Task: estimate the DFT-PBEsol result for LaIrAl2(11-20) in R3m (6.5 Å film).
Answer: density of states within about 0.2 eV of the Fermi level 0.704 states/eV per atom

Q: What does DFT-PBEsol give for Ta5Au(100) in Cmmm (6.9 Å film)?
A: The density of states within about 0.2 eV of the Fermi level is 1.058 states/eV per atom.

Q: What does DFT (r2SCAN) give for Ta6Co7 mu phase(10-11) (4.1 Å film)?
A: The density of states within about 0.2 eV of the Fermi level is 1.138 states/eV per atom.

Q: What does hybrid DFT (HSE06) give for a (311)-oriented film of silver (about 10 Å thick, with Al for the outermost Ag)?
A: The density of states within about 0.2 eV of the Fermi level is 0.260 states/eV per atom.

Q: What does DFT-PBEsol give for CaZn(110) in Pm-3m (10.2 Å film)?
A: The density of states within about 0.2 eV of the Fermi level is 0.844 states/eV per atom.

Task: estimate the N12 result for Pd8CuIn2(100) in C2/m (20.0 Å film).
Answer: density of states within about 0.2 eV of the Fermi level 0.526 states/eV per atom

Q: What does DFT (r2SCAN) give for the (110) surface of Hf2CrRh in P4/mmm (9.0 Å film)?
A: The density of states within about 0.2 eV of the Fermi level is 0.679 states/eV per atom, the spin polarisation near the Fermi level is -50.72 % and the largest spin moment on one atom is 3.403 μB.

Q: What does hybrid DFT (HSE06) give for W2RuNi2Si4(11-20) in P3m1 (7.8 Å film)?
A: The density of states within about 0.2 eV of the Fermi level is 0.249 states/eV per atom.